rhombohedral ZnSiN2 (zinc silicon nitride) [No. 160], (11-20) slab, 6.1-Å-thick slab by DFT-PBE → electron affinity 4.20 eV
R8 Si [R-3], (10-11) surface, 10.5 Å film, hydrogen-capped by LAK → electron affinity 3.64 eV